Simulation summary

| formula | symmetry | case | theory | remark | result |
|---|---|---|---|---|---|
| AgZnGaSe3 | I-42d | - | a learned potential, harmonic, on a structure that the potential relaxed and DFT didn't | - | lowest zone-center optical phonon frequency (MLIP, imaginary shown as negative) 26 1/cm; highest Γ-point phonon frequency without LO-TO splitting (machine-learning potential) 275 1/cm; lowest phonon frequency at cell-doubling wavevectors from a machine-learning potential (negative if imaginary) 20 1/cm; most negative phonon frequency (MLIP, 0 if no imaginary modes) 0 1/cm; highest phonon wavenumber calculated with a machine-learning force field 279 1/cm; ⟨ωph⟩ (ML potential) 150 1/cm |
| Ba3Te2O9 | P63/mmc | - | an optimally tuned hybrid with spin-orbit coupling | - | calculated Eg 5.49 eV |
| CoNb2O6 | P42/mnm | - | HSE06 | - | highest magnetic moment on any atom 2.64 μB; Js 0.00 T; min(E_non-FM) − EFM -2 meV per magnetic atom |
| (11-20) MnCo5Ga2 surface | R-3m | - | r2SCAN | - | surface energy γ 2.07 J/m^2 |
| Nb3B2 | P4/mbm | (100) surface | PBEsol | - | surface energy γ 3.50 J/m^2 |
| VSe2 | P63/mmc | - | optB88-vdW | the magnetic order is undecided | net magnetic moment μ 0.00 μB/atom |
| KNd2NbO6 | C2/m | - | r²SCAN+rVV10 | - | bulk modulus K 115 GPa |
| Ba15SrCu32O32 | I-4m2 | (101) surface | r2SCAN | - | surface energy γ 0.85 J/m^2 |
| (201) Nb2ReB2 surface | P4/mbm | - | the study of adsorption in HSE06 (starting from r²SCAN's structures) | - | DFT-HSE06 adsorption energy of atomic hydrogen -1.19 eV; DFT-HSE06 adsorption energy of atomic nitrogen -1.57 eV; HSE06 adsorption energy difference ΔE_H* − ΔE_N* 0.377 eV |
| Sn7GeO16 | Immm | - | r2SCAN | - | E_f -1.84 eV per atom |
| Cu20GeO12(AsO4)7 | P1 | - | r²SCAN+U | - | shear modulus of elasticity 46 GPa; elastic modulus (E) 118 GPa |
| tetragonal LaVO4 | I41/amd | - | r²SCAN (on a learned potential's structures, which DFT didn't relax again where its forces were small, with any size correction from that potential's own relaxations) | - | Em (Cu_i, lowest-barrier path) 0.124 eV |
| gittinsite (CaZrSi2O7) | - | - | HSEsol | - | E_f -3.30 eV per atom |
| TlGa15Ge8S8 | C2 | - | r²SCANh | - | average volume per atom 22.4 Å³/atom |
| Hf9W4Co | P63/mmc | - | r2SCAN | - | E_f -0.11 eV per atom |
| Ca2LaAgF8 | I4/mmm | - | r2SCAN | - | net magnetic moment μ 0.00 μB/atom |
| TiFe | Pm-3m | (110) surface | r2SCAN | - | r²SCAN adsorption energy of H -1.26 eV; r²SCAN adsorption energy of N -2.41 eV; difference in adsorption energies (H minus N) at the r²SCAN level 1.16 eV |
| Ag3BiSe4 | C2/m | - | r²SCANh | - | crystallographic density Dx 7.55 g/cm³; formation energy with respect to competing phases 52 meV/atom |
| (010) Ag2HgSnSe3S surface | Cm | - | r2SCAN | on (010), next to Ag, Hg and Se | DFT-r2SCAN energy of side-by-side H2 dissociation products 0.34 eV |
| InAl15As16S48 | Cm | - | optB86b-vdW | - | net magnetic moment μ 0.00 μB/atom |
| HfSiTe4 | Cmc21 | - | G0W0@r²SCAN | - | quasi-particle gap from single-shot GW 0.84 eV |
| Sc3C4 | P4/mnc | interstitial Br | r2SCAN | with one C atom pushed out of its site, with the framework broken | Br binding energy (one added atom) -0.93 eV |
| Ti2CuSi2 | P4/mbm | - | r2SCAN | - | Wulff-averaged surface energy 1.82 J/m^2; surface area fraction of the dominant form on the equilibrium crystal shape 41.4 %; flatness of the minimum-surface-energy crystal shape 1; elongation of the equilibrium morphology 1.11; ECS sphericity 0.95; formation energy E_f of 5 nm NPs -0.378 eV per atom |
| (100) Sr16YCo7Nb8O48 surface | Fm-3m | without spin polarization | r²SCAN+U | - | surface energy γ 1.22 J/m^2 |
| CoNi8 | I4/mmm | (301) surface | r2SCAN | on (301), next to Co and Ni | activation barrier Ea for N2(ads) dissociation calculated with the r2SCAN functional 2.18 eV; DFT-r2SCAN reaction barrier for N2 dissociation starting from the free molecule and clean surface 1.69 eV; DFT-r2SCAN energy of side-by-side N2 dissociation products -0.02 eV; r2SCAN transition-state energy for N2 dissociation 1.693 eV |
| GeS2 | I-42d | Zn_i center | the study of a defect (r²SCAN, against HSE06's band edges, with one trapped carrier's self-interaction removed) | - | defect formation energy for a midgap Fermi level, minimized over the allowed atomic chemical potentials 1.68 eV; interstitial E_f at EF = Eg/2 (elemental chemical potential) 0.30 eV |
| (0001) SbAs surface | R3m | - | LDA | - | surface energy γ 0.38 J/m^2 |
| NbIrTe4 | P2/m | - | r²SCAN+rVV10 | - | bulk modulus K 31 GPa |
| (201) V20FeSi4C7 surface | Cmm2 | - | r2SCAN | - | surface energy γ 2.70 J/m^2 |
| (211) CaMgAl surface | Imma | - | r2SCAN | - | work function φ 3.44 eV |
| Na2Nd2PtO6 | C2 | - | r2SCAN | - | crystallographic density Dx 7.28 g/cm³; formation energy with respect to competing phases 12 meV/atom |
| Hf7RuO16 | R-3m | - | r²SCAN0 | - | net magnetic moment μ 0.08 μB/atom |